formula & space group & system & theory & remark & result \\
\hline
Mg$_3$ZnO$_4$ & Cmmm & (001) biaxial strain, ε = -2% & SCAN+rVV10 & - & V/N 9.0 Å3/atom \\
InGa$_3$Al$_4$P$_8$ & R3m & - & PBEsol & - & softest optical mode frequency at q = 0 (negative if unstable) 37.40 cm⁻¹; direction-averaged optical dielectric constant 9.482; long-wavelength index of refraction (isotropic average) 3.079 \\
ScGa$_2$AlN$_4$ & Amm2 & uniaxial [100] strain of +1.5% & PBEsol & - & V/N 11.9 Å3/atom \\
Mg$_2$VO$_3$ & C2/m & - & MS1 & - & maximum local spin moment 2.509 μ_B \\
Zr$_3$Mg$_2$ & R$\bar{3}$m & - & EAM (force field) & without LO-TO splitting & highest Γ-point phonon frequency 321 cm⁻¹ \\
NbCu$_3$ & I4/mmm & - & r2SCAN & without LO-TO splitting & highest Γ-point phonon frequency 239 cm⁻¹ \\
NaMg$_2$Cd$_2$P$_3$ & R$\bar{3}$m & - & r2SCAN & - & ΔH$_f$ -0.54 eV/atom \\
HfTiTa$_4$ & F$\bar{4}$3m & - & LDA & - & density of states within about 0.2 eV of the Fermi energy 2.295 states/eV per atom \\
CsPbBr$_3$ & R$\bar{3}$c & +3% equibiaxial strain in (0001), other strain components zero & r2SCAN & - & E$_{strain}$ 10.95 meV/atom; average in-plane normal stress (+ tensile, − compressive) 1.321 GPa \\
Mg$_3$P$_2$ & P$\bar{3}$m1 & - & BEEF-vdW & - & c$_{13}$ 29.49 GPa; c$_{33}$ 102.7 GPa; c$_{44}$ 29.64 GPa; isotropic Poisson ratio (VRH) 0.305; longitudinal sound velocity v$_l$ (polycrystalline) 6.565 km s⁻¹; shear sound speed (polycrystalline) 3.478 km s⁻¹ \\
Bi$_2$STeCl$_2$ & P3m1 & uniaxial [0001] strain of +2% & rVV10 & - & V/N 31.3 Å3/atom \\
Mg2ScAu & F-43m & - & MACE-MPA-0 (machine-learned potential) & - & K$_0$ 70 GPa \\
ScRu$_2$GeP & I4mm & - & HSE06 & - & density of states within about 0.2 eV of the Fermi energy 0.269 states/eV per atom; polycrystalline shear modulus in the Voigt-Reuss-Hill approximation 87.03 GPa; E$_{Hill}$ 225.9 GPa; c$_{11}$ 314.4 GPa; c$_{12}$ 141.5 GPa; c$_{13}$ 116.5 GPa \\
Rb$_2$Mg$_2$PBi & P4mm & - & HSE06 & - & calculated minimum direct energy gap 1.268 eV \\
CoBiS & Pmn2$_1$ & (010) biaxial strain, ε = +2.25% & rev-vdW-DF2 & - & V/N 18.6 Å3/atom \\
Ga$_4$B$_2$As$_3$Sb$_3$ & P3m1 & (0001) biaxial strain, ε = +1.5% & r2SCAN & - & a-axis lattice constant 4.054 Å; unit-cell edge length c 19.59 Å; calculated density 5.305 g cm⁻³; average nearest-neighbour interatomic distance 2.377 Å; shortest As–neighbor distance in the first coordination shell 2.062 Å; longest As bond length in the first coordination shell 2.437 Å \\